First-principles data

The reaction O-H* + Ru(EtCp)2 → O-Ru(EtCp)* + EtCpH (Ru(EtCp)2 = bis(ethylcyclopentadienyl)ruthenium) at a full inhibitor layer of 1,3-dimethylimidazol-2-ylidene (bound by IMe + H* → C5H9N2*; 0.7 per nm²) on methylated amorphous SiO$_2$ with 2.8 Si-CH$_3$/nm² and 1.4 OH/nm² (model of SiOCH) (1.45 nm² supercell) was studied in HSE06-D3(BJ)//r2SCAN+rVV10 (remark: not checked against measurements; one patch of a glass that a learned potential made; the slab may have a lower form), where its transition-state energy (relative to the separated reactants) equals 1.59 eV, its activation barrier (from the adsorbed state) equals 2.57 eV, its shift of the transition-state energy by the inhibitor (inhibited less uninhibited surface, each at its best site) equals 0.35 eV, its reaction energy (from the separated reactants to the adsorbed products) equals 0.74 eV and its reaction energy (from the separated reactants to the separated products) equals 2.13 eV.